Simulation summary

Ge2Ga2Se5 [#164] (external pressure of 4 GPa) was studied in DFT (LDA), where its calculated VBM–CBM gap equals 0.0 eV.
Within DFT (PBE), a two-dimensional (2D) nanosheet of MoSe2 (molybdenum(IV) selenide) (biaxial strain ε∥ = +1.5%) is found to have a calculated VBM–CBM gap of 0.0 eV.
Within DFT (PBEsol), Mg2AsTe2 [#194] (external pressure of 1.5 GPa) is found to have a calculated VBM–CBM gap of 0.0 eV.
Within DFT (PBEsol), TaNbO5 [#26] (under uniaxial strain of -3% in the [100] direction) is found to have a calculated VBM–CBM gap of 1.8 eV.